Simulation summary

gaseous SiH3(NCO)⁻, doublet, anion of: (isocyanato)silane / ωB97X-D3(BJ) (remark: the ion is at best metastable) / Hirshfeld charge on the Si atom: 0.24 e / Hirshfeld charge on each H atom: -0.12 e / Hirshfeld charge on the isocyanato ligand: -0.88 e / Hirshfeld spin population on the Si atom: 0.07 / Hirshfeld spin population on each H atom: 0.00 / Hirshfeld spin population on the isocyanato ligand: 0.92